Relaxed structures from a DFT study of interstitial F near the interface of amorphous HfO2 on amorphous In3GaZn2O8

They can include metastable forms and reference structures, such as a clean host or a free molecule. Learned potentials proposed many of the starting structures, and made any amorphous part.

A periodic cell (FGa20Hf80In60O320Zn40, charge -1), relaxed in HSE06:
521
Lattice="11 11 0 -11 11 0 0 0 26.6804" pbc="T T T"
O -3.08 11.928 0.022
O 7.972 12.226 0.05
O 5.175 14.398 0.056
In -9.31 9.316 0.221
O 4.322 5.617 0.312
In 1.807 9.146 0.274
O 4.34 16.916 0.338
O -5.99 11.07 0.569
O 4.021 11.167 0.613
Ga 0.849 4.054 0.732
O 3.6 8.21 0.69
O -7.555 8.367 0.723
Ga 0.835 15.147 0.778
O -0.462 5.378 0.937
In -1.397 12.918 0.944
In -1.292 1.812 1.01
O 6.677 9.761 1.027
O -0.439 16.527 0.976
O 0.288 18.924 1.035
O 0.477 7.763 1.144
Zn 4.72 12.869 1.126
Zn -5.911 12.909 1.155
O -3.948 5.396 1.428
Zn 6.793 7.406 1.351
O -4.026 16.289 1.427
Zn -4.038 7.493 1.453
O -3.49 9.637 1.474
O -2.263 18.483 1.518
O -2.069 7.365 1.603
In -1.306 9.418 1.782
Zn 7.149 11.497 1.817
In -1.246 20.406 1.815
O 0.592 2.578 1.917
O 0.817 10.22 1.856
O -10.244 10.298 1.941
In -9.02 11.987 1.911
O 1.962 5.019 1.964
In -6.159 9.561 1.967
In 4.76 9.619 1.997
O 0.566 13.693 1.976
Zn 5.767 15.107 2.041
O 1.958 16.137 1.978
In 3.701 6.46 2.084
In 3.639 17.608 2.127
Zn -3.738 11.421 2.217
In -2.135 16.359 2.278
Ga 0.669 17.532 2.3
In -2.113 5.256 2.363
Ga 0.751 6.403 2.401
O 9.092 11.296 2.442
In 1.736 11.998 2.438
O 6.286 13.244 2.431
O -1.699 11.437 2.492
O -7.409 13.197 2.474
O -4.539 13.294 2.537
O 3.428 13.194 2.624
Zn -5.012 15.143 2.575
O 5.364 7.635 2.733
O -1.873 14.285 2.748
O -1.871 3.178 2.806
O -5.622 7.685 2.761
O -7.851 10.464 2.972
O 3.088 10.4 3.179
O 2.036 18.446 3.184
Zn 3.011 3.834 3.318
O 2.159 7.287 3.258
Zn 3.02 14.943 3.328
O 4.645 16.07 3.341
O 4.607 5.04 3.504
O -5.184 10.743 3.533
O 5.785 10.749 3.521
O -0.531 17.023 3.629
O -0.483 5.932 3.669
In 1.55 20.329 3.725
In 1.547 9.142 3.756
O -0.685 9.109 3.888
Zn -6.738 11.88 3.874
Zn 4.293 11.907 3.92
Zn 7.569 13.373 3.881
O -0.729 20.123 3.914
In -0.04 3.381 4.029
Zn -3.201 13.437 3.978
In -0.04 14.53 3.977
O -3.123 16.652 4.223
O 0.589 1.313 4.333
O -3.071 5.654 4.261
O 0.653 12.332 4.321
In -1.061 11.124 4.538
In 9.877 11.144 4.511
In -5.21 6.547 4.603
In -1.762 7.392 4.648
In 5.755 6.623 4.66
In -1.787 18.413 4.675
O 1.823 3.994 4.79
O -3.719 8.111 4.84
O 1.813 15.052 4.801
O 7.263 8.137 4.861
O -2.977 11.697 4.965
O 7.973 11.712 4.962
In -4.374 9.942 5.308
In 6.608 9.983 5.292
O -7.562 12.327 5.509
O 3.466 12.356 5.563
O -1.219 14.7 5.639
O 3.806 17.917 5.631
O -1.201 3.705 5.686
O 3.831 6.916 5.707
O -3.946 14.11 5.681
O 7.035 14.102 5.656
Ga -2.914 4.641 5.848
O 1.817 9.208 5.805
O -9.162 9.313 5.767
Ga -2.933 15.681 5.844
In 2.59 5.274 6.23
O -4.704 5.521 6.335
O -6.274 9.722 6.309
O 4.725 9.721 6.343
In -9.51 12.125 6.255
In 1.528 12.159 6.285
In 2.588 16.301 6.258
O -4.687 16.54 6.347
O -1.131 7.918 6.545
Ga -7.651 8.469 6.51
O -0.329 11.036 6.528
O 10.613 11.02 6.531
Ga 3.355 8.466 6.569
O -1.116 18.911 6.558
Ga -6.771 11.41 6.91
In 7.609 12.447 6.947
Zn -5.501 14.609 6.871
Zn 5.491 14.603 6.862
Zn 0.286 9.154 7
Ga 4.246 11.407 6.955
In -3.399 12.437 6.96
Zn 0.29 20.169 6.974
O -3.581 10.368 7.199
O 7.407 10.377 7.2
O -5.457 12.578 7.394
O 5.554 12.588 7.422
O 3.828 4.268 7.498
O -2.226 5.299 7.473
O 1.012 5.518 7.5
O 3.827 15.276 7.505
O -2.203 16.307 7.455
O 1 16.516 7.512
In -0.436 3.974 7.684
In -0.446 14.976 7.67
O 0.831 2.244 7.929
Ga -1.869 7.031 7.935
O -8.287 11.285 7.915
O 2.71 11.283 7.934
O 0.834 13.261 7.94
Ga -1.865 18.037 7.949
O -1.94 2.307 8.082
O -1.929 13.304 8.067
Zn -4.633 6.041 8.16
Zn -4.645 17.058 8.17
O 2.824 19.097 8.243
O 2.85 8.097 8.308
In -0.71 11.574 8.575
In 10.283 11.567 8.569
O -3.477 7.551 8.736
O 7.526 7.556 8.743
O -4.671 15.082 8.804
O 6.327 15.08 8.812
O 0.461 9.757 8.878
O 0.467 20.751 8.868
Zn 1.467 6.719 8.996
Zn 1.466 17.722 9.001
In -3.983 9.649 9.079
In 7.018 9.669 9.081
O -0.611 7.015 9.288
O -0.607 18.011 9.298
Zn -5.588 12.317 9.409
Zn 5.42 12.336 9.434
Zn -8.879 12.918 9.361
Zn 2.115 12.934 9.384
In 4.301 4.46 9.544
In -8.392 9.774 9.521
In 2.604 9.788 9.546
In 4.303 15.465 9.548
O -5.99 10.386 9.569
O 5 10.403 9.579
O -1.98 10.038 9.733
O 9.027 10.033 9.737
O 7.284 12.248 9.744
O -3.719 12.263 9.722
In -2.987 3.353 9.753
O -0.97 4.228 9.798
O -5.736 6.413 9.831
O 5.265 6.408 9.829
In -2.989 14.359 9.753
O -0.978 15.227 9.797
O -7.022 13.451 9.889
O 3.973 13.459 9.901
O 2.656 5.643 10.255
Ga -0.516 8.791 10.268
O 2.657 16.647 10.26
Ga -0.509 19.792 10.262
O -0.58 1.185 10.522
O -0.588 12.188 10.529
O 1.303 8.017 10.72
O -8.687 11.433 10.742
O 1.311 19.02 10.714
Ga -1.209 5.896 10.781
O 2.301 11.444 10.761
Ga -1.21 16.895 10.787
In -4.004 7.043 10.981
In 6.998 7.051 10.985
In 3.77 7.177 11.12
O 6.625 9.065 11.146
In 3.777 18.166 11.147
O 1.643 2.951 11.186
O -2.998 5.259 11.17
O -4.366 9.059 11.151
In -2.498 11.577 11.248
O 1.636 13.96 11.194
O -3.001 16.262 11.168
O -1.85 7.654 11.332
In 8.52 11.572 11.257
O -1.847 18.655 11.333
O -7.435 9.134 11.53
O 3.561 9.139 11.541
Ga -5.845 10.117 11.535
Ga 5.152 10.128 11.54
In -0.394 3.017 11.585
In -0.401 14.019 11.591
O -2.488 2.699 11.772
Zn -10.244 11.372 11.85
O -2.495 13.699 11.772
Zn 0.742 11.375 11.865
In -7.438 12.908 11.924
In 3.552 12.918 11.938
O 4.037 4.054 12.116
In 2.028 4.77 12.11
O -0.21 9.676 12.093
O 4.033 15.059 12.127
In 2.023 15.777 12.117
O -0.202 20.675 12.092
O -0.132 5.224 12.168
O -5.579 11.865 12.22
O 5.413 11.883 12.226
O -0.137 16.22 12.177
O 5.396 6.743 12.538
O -5.59 6.736 12.554
In 1.312 8.306 12.79
In 1.312 19.304 12.79
Zn -2.962 4.199 12.912
Zn -2.952 15.209 12.911
O -2.945 10.691 13.023
O 8.047 10.683 13.022
In -1.885 8.787 13.093
In -1.884 19.789 13.089
O -0.175 1.505 13.158
O 2.596 6.582 13.169
O -0.173 12.516 13.171
O 2.601 17.588 13.168
Ga 4.965 5.094 13.274
Ga 4.97 16.086 13.286
O -8.381 11.999 13.561
O 2.617 12.01 13.578
O -5.797 9.84 13.671
O 5.202 9.859 13.671
O -4.615 15.087 13.786
O 6.387 15.086 13.813
O 1.226 3.921 13.948
O -0.31 7.477 13.862
O -0.308 18.476 13.869
Zn -5.131 8.035 13.995
Zn 5.867 8.049 13.967
O 1.234 14.931 13.963
O 7.724 7.724 14.086
O -3.269 7.754 14.132
Hf -4.627 11.388 14.219
Hf 6.353 11.423 14.214
Zn -7.621 10.363 14.331
Zn 3.371 10.367 14.34
O -1.806 4.579 14.421
Hf -0.037 5.564 14.37
O -1.815 15.598 14.431
Hf -0.034 16.567 14.393
O 2.234 8.765 14.644
Hf 1.196 2.021 14.688
Zn -1.203 11.742 14.714
Zn 9.796 11.731 14.706
Hf 1.197 13.032 14.707
O 2.238 19.76 14.652
O 4.328 5.298 15.015
O 4.316 16.299 15.021
O -5.77 12.903 15.087
O 5.2 12.93 15.108
Hf 3.13 6.994 15.343
O -10.496 10.95 15.386
O 0.499 10.961 15.41
O -2.907 11.42 15.404
O 8.076 11.455 15.377
Hf 3.134 17.995 15.361
Zn -2.71 6.729 15.605
Zn -2.707 17.699 15.556
O -0.551 2.438 15.667
O -6.101 7.969 15.691
O 4.89 7.976 15.657
O -0.554 13.458 15.669
O 1.479 5.907 15.809
Hf -5.158 14.877 15.76
Hf 5.821 14.897 15.792
O 1.482 16.915 15.831
O -5.122 10.742 16.189
O 5.865 10.78 16.186
O -8.532 13.379 16.229
O -0.995 5.941 16.256
O -7.867 10.713 16.286
O 3.124 10.722 16.293
O 2.463 13.379 16.258
O -0.996 16.939 16.275
Hf -1.744 3.857 16.447
O -4.047 5.449 16.402
O -3.503 13.785 16.387
O 7.484 13.803 16.388
O -4.011 16.416 16.385
Hf -1.748 14.865 16.471
Hf -9.618 9.727 16.669
Hf 1.379 9.742 16.695
Hf -6.632 12.195 16.848
Hf 4.346 12.215 16.869
O 7.64 7.922 17.042
O -3.342 7.927 17.109
Hf -5.176 8.924 17.226
Hf 5.815 8.931 17.186
O 2.48 7.832 17.25
Hf -3.187 11.905 17.333
Hf 7.789 11.909 17.31
O -6.303 14.36 17.322
O 2.493 18.827 17.265
O -0.203 8.284 17.404
O 4.673 14.386 17.363
O -0.193 19.29 17.36
O 0.131 4.106 17.608
Hf 0.643 6.407 17.632
O 9.481 10.687 17.643
O 0.147 15.121 17.622
O -1.515 10.671 17.714
Hf 0.652 17.418 17.668
Hf 2.014 3.302 17.914
Hf 2.027 14.321 17.942
O -1.755 2.076 18.24
O -2.371 4.652 18.232
O -1.729 13.08 18.241
O -5.021 12.247 18.324
O -2.374 15.639 18.266
Hf -3.922 17.031 18.341
Hf -1.953 19.806 18.314
Hf -3.919 6.019 18.374
O -5.689 7.382 18.448
O 5.323 7.402 18.424
Hf -1.935 8.797 18.406
O 5.964 12.281 18.352
O -6.489 9.886 18.547
O 4.512 9.907 18.513
O 7.225 10.019 18.468
O -9.693 10.661 18.459
O 1.308 10.685 18.478
O -3.761 10.004 18.555
O 2.179 5.182 18.681
O -7.613 12.877 18.665
O 3.379 12.893 18.709
O 2.192 16.196 18.727
O 0.911 2.11 19.109
O 0.911 13.142 19.145
Hf -0.509 0.557 19.215
Hf -0.481 11.563 19.252
O -5.029 15.807 19.296
O 5.96 15.819 19.343
Hf -0.961 3.671 19.448
Hf -7.371 8.14 19.419
Hf 3.633 8.169 19.416
Hf -5.714 13.971 19.415
O -0.312 5.897 19.506
O -2.662 7.178 19.542
Hf 5.248 14.003 19.498
Hf -0.939 14.689 19.457
O -0.316 16.896 19.521
O -2.63 18.183 19.472
O 1.538 7.74 19.771
O 1.513 18.726 19.757
Hf 5.906 10.711 19.995
O -0.96 20.481 19.952
O -0.939 9.468 20.057
Hf -5.058 10.649 20.082
Hf -8.479 11.65 20.056
Hf 2.528 11.685 20.134
O -4.141 13.469 20.522
Hf 1.539 5.786 20.609
O 3.645 6.534 20.604
O 6.83 13.494 20.572
O -1.153 1.931 20.691
O 2.775 9.731 20.734
O -6.455 11.989 20.71
O -1.152 12.941 20.704
Hf 1.529 16.802 20.656
O 3.633 17.564 20.696
O -2.275 4.488 20.77
O -8.276 9.706 20.758
O 4.548 12.047 20.758
O -2.209 15.503 20.842
O -5.925 9.01 20.927
O 5.142 9.018 20.894
O 0.501 3.981 20.999
O -10.346 11.183 20.969
O 0.675 11.19 21.015
O 0.522 15.016 21.017
O -6.706 14.614 21.08
Hf -1.67 6.337 21.155
O 7.456 10.691 21.196
O 4.308 14.699 21.215
Hf -1.73 17.375 21.169
Hf 0.687 20.096 21.206
Hf 0.802 9.084 21.253
O -3.628 10.596 21.444
O -8.679 12.879 21.697
O 2.312 12.938 21.753
O 0.144 6.978 21.9
O 0.079 17.993 21.899
Hf -3.547 14.528 22.035
O -3.067 18.632 21.993
Hf 0.342 2.117 22.051
Hf 4.377 5.401 22.132
O -2.842 7.644 22.149
Hf 0.313 13.188 22.079
Hf 7.49 14.501 22.081
O -4.614 16.251 22.263
Hf 4.386 16.503 22.287
O -4.59 5.242 22.421
O 2.265 5.581 22.48
Hf -7.114 9.153 22.612
Hf 8.139 9.538 22.556
Hf -6.821 13.091 22.613
O 2.245 16.653 22.567
Hf 4.141 9.07 22.686
Hf -2.622 9.565 22.731
Hf 4.145 13.157 22.716
O -0.806 20.5 22.718
O 2.144 8.481 22.821
O 1.944 19.57 22.836
O -0.597 9.425 22.897
O -2.143 5.344 23.095
O -6.744 11.033 23.133
O 4.2 11.027 23.139
O -2.324 16.462 23.242
O -2.121 2.553 23.319
O 4.846 7.162 23.273
O -6.223 7.418 23.302
O -4.787 13.328 23.268
O 6.165 13.333 23.324
O -2.113 13.678 23.286
O -6.985 14.969 23.54
O 0.556 0.655 23.701
O 6.528 9.023 23.693
O 0.439 11.853 23.667
O 4.05 15.067 23.717
Hf -3.955 17.789 23.72
O 0.439 3.217 23.78
Hf -3.692 6.623 23.805
Hf 1.361 6.81 23.8
O 0.402 14.375 23.808
Hf 1.315 17.885 23.837
O -3.612 8.665 24.277
O -2.26 10.915 24.328
O 8.454 10.855 24.264
Hf -1.263 4.151 24.531
O -7.772 12.827 24.55
O 3.165 12.839 24.621
Hf -1.345 15.243 24.575
Hf -3.425 12.648 24.673
O -2.409 18.999 24.667
Hf -0.594 21.251 24.657
O 3.964 9.051 24.844
Hf -0.202 10.265 24.797
Hf 7.467 12.693 24.795
O -0.053 5.818 24.9
O -7.295 9.262 24.869
O -5.223 16.563 24.944
O -0.164 17.015 24.889
O -5.239 5.879 25.008
O 2.825 6.157 24.989
O -4.809 11.131 24.958
O 2.788 17.356 25.076
Hf 1.163 1.871 25.236
O 0.599 8.296 25.235
Hf 3.943 11.036 25.226
Hf 1.096 13.024 25.211
O 0.518 19.582 25.212
Hf -6.817 11.155 25.292
O 6.018 11.25 25.301
O -3.046 3.597 25.383
Hf 3.864 4.184 25.51
O -2.573 6.336 25.507
O 1.86 10.681 25.535
Hf 4.485 7.197 25.578
Hf -6.503 7.477 25.607
O -2.941 14.376 25.571
Hf 7.268 9.586 25.706
Hf 3.83 15.449 25.673
F -2.453 16.757 25.922
O 6.352 7.806 26.099
Hf -3.573 9.883 26.066
O -0.142 0.577 26.16
O -0.406 3.122 26.191
O -0.22 11.791 26.23
O -0.399 14.289 26.237
Hf -1.115 18.313 26.218
O 2.166 3.449 26.282
Zn -4.113 4.891 26.275
Hf -0.889 7.09 26.349
O -1.539 9.192 26.256
O -5.734 14.016 26.304
O 2.166 14.553 26.305
Zn -4.32 15.511 26.343
O 9.285 9.445 26.444
O -4.935 8.37 26.546
O -8.613 11.341 26.505
